Computed values

formula & system & method & remark & Gibbs energy barrier at 25 °C (largest rise from the reactants or any minimum reached first) [kJ/mol] & log10 of the Eyring rate per bond in s⁻¹ (25 °C, 1 mol/L of preassociated etchant) \\
\hline
the aqueous cleavage of the Si-C bond of Si(OH)2F-CH3 (a cluster model of a low-k organosilicate) by HF with H3O⁺ & 3 further explicit waters, etchant at 1 mol/L, its parts already together, associative path & DLPNO-CCSD(T)/CBS//B3LYP-D4 plus ωB97M-V/SMD solvation & this method missed its lab check & 155.9 & -14.5 \\